Computed values

When the (110) surface of LiAl2VN4 (I-42m) (another cut) is calculated with r²SCAN, the γ_surf is 2.19 J/m^2.
When the (100) surface of Li2PrAlO4 (lithium praseodymium aluminum oxide) (I-42m) is calculated with DFT-LDA, the γ_surf is 1.58 J/m^2.
When Mg2SnI6 (magnesium tin iodide) (R3m) is calculated with r²SCAN+rVV10, the E_form is -0.98 eV/atom.
We ran r²SCAN on Nb20ScGdLi2O32 (P1) and found that its bulk modulus B_0 is 99 GPa.